Calculated properties

MACE-MPA-0 (machine-learned potential) gives TaNb11 (Immm) (-1% biaxial strain in the (010) plane) an elastic strain energy of 2.477 meV/atom and an average in-plane stress (tensile positive) of -2.337 GPa.

PET-OMat-S (machine-learned potential) gives C1 Mn2 (P63/mmc, no. 194) a bulk modulus of 269 GPa.

rVV10 gives MnOBr (Pmmn) a density of states N(E) averaged over approximately EF ± 0.2 eV of 0.349 states/eV per atom, a spin polarisation near the Fermi level of 99.91 % and a largest single-site spin moment (m_max) of 3.447 μB.

HSE06 predicts that L12 FePd3 (Pm-3m) has a cell volume per atom of 14.5 Å^3/atom.

HSE06 gives O6 Pb2 Sn1 Ti1 (R3m, no. 160) a calculated VBM–CBM gap of 3.81 eV.

PBEsol+D3 gives As1 Cs1 Na2 (Fm-3m, no. 225) a cell volume per atom of 27.7 Å^3/atom.

PET-OMat-S (machine-learned potential) gives Ga3 Y2 (Cmcm, no. 63) a GH of 44.33 GPa, a VRH-averaged elastic modulus E of 109.0 GPa, a Poisson's ratio from the Hill-averaged bulk and shear moduli of 0.230, an aggregate compressional wave velocity VP of 4.699 km s⁻¹, an aggregate shear-wave velocity VS of 2.784 km s⁻¹ and a ΘD (elastic) of 325.3 K.

PBEsol predicts that Co3 Cr1 V4 (P4/mmm, no. 123) (under biaxial strain of -1% in the (001) plane) has a strain along the (001) plane normal of 1.152 %.

PBEsol predicts that Pb3Si4C5 (P3m1) has a heat of formation of 1.00 eV atom⁻¹.

r2SCAN gives Cr1 Ta3 Zr2 (R-3m, no. 166) a cell volume per atom of 18.9 Å^3/atom.

MACE-MPA-0 (machine-learned potential) predicts that Pt7Co (I4/mmm) (remark: not the ground state) has a GH of 73.39 GPa, a VRH-averaged elastic modulus E of 200.7 GPa, a Poisson's ratio from the Hill-averaged bulk and shear moduli of 0.367, an aggregate compressional wave velocity VP of 4.243 km s⁻¹, an aggregate shear-wave velocity VS of 1.945 km s⁻¹ and a ΘD (elastic) of 263.2 K.

TASK predicts that Ag2 Ga2 S5 Zn1 (Cm, no. 8) (under biaxial strain of -1.5% in the (001) plane) has a calculated VBM–CBM gap of 1.82 eV.

PBEsol predicts that Fe3 N8 (R-3m, no. 166) (UUD spin structure) has a mean nearest-neighbor separation of 1.434 Å.

LDA gives TiSn3S8 (R-3m) (+2% biaxial strain in the (11-20) plane, other dimensions held) a calculated VBM–CBM gap of 0.26 eV.

SevenNet-0 (machine-learned potential) predicts that Mn3 Se4 (Fd-3m, no. 227) (remark: not the ground state) has an aggregate compressional wave velocity VP of 3.872 km s⁻¹, an aggregate shear-wave velocity VS of 1.984 km s⁻¹ and a ΘD (elastic) of 235.7 K.

HSE06 gives bcc platinum (remark: doubtful: the cell is unstable against strain in DFT) an elastic stiffness c11 of 217.7 GPa, an elastic stiffness c12 of 295.7 GPa and an elastic stiffness c44 of 131.7 GPa.